DFT results

When Ga3Al2N4Sb [No. 8] is calculated with LDA, the N(E) within ~0.2 eV of EF is 0.159 states/eV per atom. When CaScCu2Si2 [P-3m1] is calculated with PBEsol, the N(E) within ~0.2 eV of EF is 0.392 states/eV per atom, the shear modulus (VRH average) is 56.78 GPa, the polycrystalline Young's modulus (Hill) is 139.2 GPa, the elastic modulus C11 is 208.2 GPa, the elastic modulus C12 is 44.38 GPa and the elastic modulus C13 is 47.67 GPa.